First-principles data

Q: What does r2SCAN give for La2MoO6 (space group I-42m) (remark: elastically unstable)?
A: The elastic stiffness constant C<sub>11</sub> is 126 GPa, the elastic stiffness constant C<sub>12</sub> is 84.0 GPa, the elastic stiffness constant C<sub>13</sub> is 92.5 GPa, the elastic stiffness constant C<sub>33</sub> is 177 GPa, the elastic stiffness constant C<sub>44</sub> is -28.5 GPa and the elastic stiffness constant C<sub>66</sub> is 50.0 GPa.

Task: estimate the r2SCAN result for Ba<sub>4</sub>GeN<sub>4</sub> (space group P-1, no. 2).
Answer: elastic stiffness constant C<sub>45</sub> 0.7 GPa, elastic stiffness constant C<sub>46</sub> 1.8 GPa and elastic stiffness constant C<sub>56</sub> -0.2 GPa

Q: What does r2SCAN give for monoclinic NdAl₃(BO₃)₄ (space group C2/c)?
A: The elastic stiffness constant C<sub>46</sub> is 11.3 GPa.

Task: estimate the r2SCAN+rVV10 result for C6H16F2N2O6SU (space group P-1).
Answer: elastic stiffness constant C<sub>24</sub> 1.6 GPa, elastic stiffness constant C<sub>25</sub> -1.3 GPa, elastic stiffness constant C<sub>26</sub> 7.3 GPa, elastic stiffness constant C<sub>34</sub> -4.9 GPa, elastic stiffness constant C<sub>35</sub> 3.9 GPa and elastic stiffness constant C<sub>36</sub> -0.4 GPa

Task: estimate the r2SCAN result for Cr<sub>2</sub>PdBaO<sub>8</sub> (space group P-3, no. 147).
Answer: elastic stiffness constant C<sub>11</sub> 51.7 GPa, elastic stiffness constant C<sub>12</sub> 1.3 GPa, elastic stiffness constant C<sub>13</sub> 25.4 GPa, elastic stiffness constant C<sub>33</sub> 72.1 GPa, elastic stiffness constant C<sub>44</sub> 36.6 GPa and elastic stiffness constant C<sub>14</sub> 6.2 GPa

Task: estimate the r2SCAN+rVV10 result for Sr<sub>3</sub>Se<sub>2</sub>S (space group Immm, no. 71).
Answer: elastic stiffness constant C<sub>11</sub> 90.1 GPa, elastic stiffness constant C<sub>12</sub> 15.9 GPa, elastic stiffness constant C<sub>13</sub> 41.2 GPa, elastic stiffness constant C<sub>22</sub> 115 GPa, elastic stiffness constant C<sub>23</sub> 15.8 GPa and elastic stiffness constant C<sub>33</sub> 90.1 GPa

Task: estimate the r2SCAN+rVV10 result for C<sub>4</sub>H<sub>10</sub>Bi (space group P2<sub>1</sub>/c, no. 14).
Answer: elastic stiffness constant C<sub>11</sub> 25.7 GPa, elastic stiffness constant C<sub>12</sub> 7.2 GPa, elastic stiffness constant C<sub>13</sub> 6.4 GPa, elastic stiffness constant C<sub>22</sub> 16.0 GPa, elastic stiffness constant C<sub>23</sub> 4.7 GPa and elastic stiffness constant C<sub>33</sub> 16.2 GPa

Q: What does r2SCAN give for Pd<sub>3</sub>SrO<sub>6</sub> (space group Cmmm, no. 65)?
A: The elastic stiffness constant C<sub>44</sub> is 38.4 GPa, the elastic stiffness constant C<sub>55</sub> is 43.7 GPa and the elastic stiffness constant C<sub>66</sub> is 88.1 GPa.

Q: What does r2SCAN give for Eu2AgSi3 (space group Fddd)?
A: The elastic stiffness constant C<sub>11</sub> is 169 GPa, the elastic stiffness constant C<sub>12</sub> is 46.9 GPa, the elastic stiffness constant C<sub>13</sub> is 30.0 GPa, the elastic stiffness constant C<sub>22</sub> is 170 GPa, the elastic stiffness constant C<sub>23</sub> is 29.6 GPa and the elastic stiffness constant C<sub>33</sub> is 87.2 GPa.

Q: What does r2SCAN+U give for Mn<sub>2</sub>FeV<sub>3</sub>P<sub>6</sub>O<sub>24</sub> (space group P1, no. 1)?
A: The elastic stiffness constant C<sub>11</sub> is 208 GPa, the elastic stiffness constant C<sub>12</sub> is 110 GPa, the elastic stiffness constant C<sub>13</sub> is 104 GPa, the elastic stiffness constant C<sub>22</sub> is 222 GPa, the elastic stiffness constant C<sub>23</sub> is 110 GPa and the elastic stiffness constant C<sub>33</sub> is 231 GPa.

Q: What does r2SCAN give for Cu<sub>5</sub>P (space group Cmmm, no. 65)?
A: The elastic stiffness constant C<sub>11</sub> is 212 GPa, the elastic stiffness constant C<sub>12</sub> is 132 GPa, the elastic stiffness constant C<sub>13</sub> is 126 GPa, the elastic stiffness constant C<sub>22</sub> is 197 GPa, the elastic stiffness constant C<sub>23</sub> is 129 GPa and the elastic stiffness constant C<sub>33</sub> is 209 GPa.

Q: What does r2SCAN give for Gd<sub>3</sub>Si<sub>2</sub>O<sub>6</sub>Cl<sub>5</sub> (space group C2/m, no. 12)?
A: The elastic stiffness constant C<sub>44</sub> is 15.2 GPa, the elastic stiffness constant C<sub>55</sub> is 39.5 GPa, the elastic stiffness constant C<sub>66</sub> is 17.3 GPa, the elastic stiffness constant C<sub>15</sub> is -2.0 GPa, the elastic stiffness constant C<sub>25</sub> is -2.5 GPa and the elastic stiffness constant C<sub>35</sub> is 0.3 GPa.

Q: What does r2SCAN+rVV10 give for La3SnTe2 (space group C2/c)?
A: The elastic stiffness constant C<sub>44</sub> is 49.3 GPa, the elastic stiffness constant C<sub>55</sub> is 48.2 GPa, the elastic stiffness constant C<sub>66</sub> is 32.9 GPa, the elastic stiffness constant C<sub>15</sub> is -21.0 GPa, the elastic stiffness constant C<sub>25</sub> is 21.8 GPa and the elastic stiffness constant C<sub>35</sub> is 0.9 GPa.

Q: What does r2SCAN+rVV10 give for PdAu2Sb6 (space group P-31m)?
A: The elastic stiffness constant C<sub>11</sub> is 130 GPa, the elastic stiffness constant C<sub>12</sub> is 64.0 GPa, the elastic stiffness constant C<sub>13</sub> is 65.0 GPa, the elastic stiffness constant C<sub>33</sub> is 103 GPa, the elastic stiffness constant C<sub>44</sub> is 41.0 GPa and the elastic stiffness constant C<sub>15</sub> is -8.6 GPa.

Task: estimate the r2SCAN result for SnMgP<sub>14</sub> (space group Pnma, no. 62).
Answer: elastic stiffness constant C<sub>44</sub> 16.6 GPa, elastic stiffness constant C<sub>55</sub> 11.1 GPa and elastic stiffness constant C<sub>66</sub> 4.8 GPa

Task: estimate the r2SCAN+rVV10 result for Sn3S4 (space group C2/m).
Answer: elastic stiffness constant C<sub>44</sub> 16.9 GPa, elastic stiffness constant C<sub>55</sub> 14.6 GPa, elastic stiffness constant C<sub>66</sub> 35.9 GPa, elastic stiffness constant C<sub>15</sub> 6.1 GPa, elastic stiffness constant C<sub>25</sub> 4.9 GPa and elastic stiffness constant C<sub>35</sub> 5.6 GPa